First-principles data

Formula & Space group & System & Theory & Remark & top zone-centre optical mode [cm-1] \\
\hline
cubic MgZrAuPd & F-43m, #216 & - & WC & without LO-TO splitting & 265 \\
ThSi2-type YSi2 & I41/amd & +1.5% biaxial strain in the (110) plane & DFT-PBEsol & without LO-TO splitting & 427 \\
tetragonal Ba2MgF6 & I4/mmm, #139 & (001)-plane biaxial strain: +1.5% & DFT-r2SCAN & without LO-TO splitting & 570 \\
orthorhombic Ca2Mg2Au4AlGa & C222, #21 & - & DFT-r2SCAN & without LO-TO splitting & 319 \\
SrCuP & P63/mmc & on the lattice of BaCuP & PET-MAD-S 1.6 (machine-learned potential) & without LO-TO splitting & 203 \\
orthorhombic MoNi5 & Cmmm, #65 & pressure: 2 GPa & DFT-PBEsol & without LO-TO splitting & 279 \\
tetragonal LaNaOTe & P4/nmm, #129 & lattice parameters set to LaNaOSe values & DFT-r2SCAN & without LO-TO splitting & 460 \\
tetragonal WPtCu & P4/nmm, #129 & (110)-plane biaxial strain: +2% & MACE-MPA-0 (machine-learned potential) & without LO-TO splitting & 196 \\
tetragonal Nb4CuSn & I422, #97 & lattice parameters set to Nb4CuGa values & DFT-HSE06 & without LO-TO splitting & 336 \\
rhombohedral InScO3 & R3c, #161 & - & DFT-PBEsol & without LO-TO splitting & 624 \\
cubic Nb6PtAl & Pm-3, #200 & - & DFT-PBEsol & without LO-TO splitting & 299 \\
rhombohedral PtZnF6 & R-3, #148 & - & DFT-r2SCAN & without LO-TO splitting & 619 \\
tetragonal VMo3 & P4/mmm, #123 & - & HSE12 & without LO-TO splitting & 307 \\
orthorhombic GaBiO4 & Cmmm, #65 & - & DFT-PBEsol & without LO-TO splitting & 675 \\
Ca4Au4BiSb3 & P-43m & - & DFT-r2SCAN & without LO-TO splitting & 204 \\
monoclinic Pb6Bi3IBr2 & C2/m, #12 & - & DFT-PBEsol & without LO-TO splitting & 100 \\